First-principles data

Compound & Space group & Case & Method & Remark & Result \\
\hline
palladium at the (10-12)[1-210] symmetric tilt grain boundary in hcp ruthenium & - & substituting for Ru 1.3 Å from the boundary plane, one solute atom per 0.69 nm² & r2SCAN & this method missed its lab check & solute segregation energy, referenced to a substitutional site in bulk Ru (negative values favour segregation) -0.14 eV \\
C15 Rh2La & Fd-3m, #227 & r2SCAN structure & r2SCAN with spin–orbit coupling & - & resistivity–mean free path product, constant-λ approximation 18.1 ×10⁻¹⁶ Ω m² \\
gas-phase dissociative electron attachment e⁻ + MePO3H2 → CH3P(O)OH⁻ + OH & - & parent molecule: methylphosphonic acid & CCSD(T)//ωB97X-D3(BJ) & not checked against measurements & thermochemical threshold at 0 K 3.29 eV \\
amorphous SiO2 surface with 4.1 OH groups per nm² & - & gain peak (mostly the O-H stretch of hydrogen-bonded OH bonded to Si; the lower in wavenumber of 2 such) in the infrared difference spectrum (after less before, reacting groups only, field normal to the surface, 20 cm-1 line width) of the step O-H* + SiMe2(NMe2)2 → O-SiMe(NMe2)2* + CH4, 1.5 nm² cell & r2SCAN+rVV10 & not checked against measurements; one small patch, and a learned potential made the glass; the product may have lower forms & increase in infrared intensity per cell (equivalent single line of the same height) 490 km/mol \\
MoSi2 (molybdenum disilicide) & I4/mmm, #139 & isolated 0.59 nm thick (101) slab, 6 atomic layers, both faces Si-terminated and cut 0.99 Å above the next Mo layer, with 7.4 O atoms/nm² adsorbed in an ordered layer on the top face, 300 K, current along [010] & PBEsol on rescaled r2SCAN geometries & not checked against measurements & conductance per unit width in the ballistic limit (Fermi energy shifted by -0.2 eV) 4.58 G₀/nm; conductance per unit width in the ballistic limit (Fermi energy shifted by -0.1 eV) 6.30 G₀/nm; conductance per unit width in the ballistic limit (Fermi energy shifted by +0.1 eV) 4.23 G₀/nm; conductance per unit width in the ballistic limit (Fermi energy shifted by +0.2 eV) 3.32 G₀/nm \\
hydroxylated (-111) face of monoclinic-phase HfO2 bearing 2.3 terminal and 2.3 bridging OH groups per square nanometer & - & surface Hf atom (bonded to 6 O, and to Br of the adsorbate; 1.6 Å below the adsorbate-free surface's top heavy atom; one of 3 alike) beside intact adsorbed HfBr4, coverage 0.76 per nm² & HSE06 ΔSCF on r2SCAN+rVV10 geometries & its lab check passed, but had no case like this; at best metastable, as a reacted form is lower; a bond of the surface opens; less sure for a transition metal in a compound & Hf 4f7/2 binding energy shift relative to the substrate peak 0.14 eV \\
zincblende silicon carbide & - & Mo substitutional on Si (MoSi), in its lowest form at each charge & r2SCAN & not checked against measurements & ε(+1/0) − E_v 0.92 eV; pressure dependence of the (+1/0) level above E_V, d(E_T − E_V)/dP 9 meV/GPa; pressure derivative of the (+1/0) level depth below the conduction-band minimum -12 meV/GPa \\
Si(100)-2×1:H, with a single H on every dimer atom & - & reaction aniline → NHPh* + H* (by N-H scission, opening one of the surface's Si-Si bonds), 1.18 nm² cell & ωB97M-V//r2SCAN+rVV10 & r2SCAN+rVV10 missed its lab check on barriers; the saddle covers only part of the step & barrier height measured from the adsorbed state 1.05 eV; transition-state energy referenced to the reactants at infinite separation 0.59 eV \\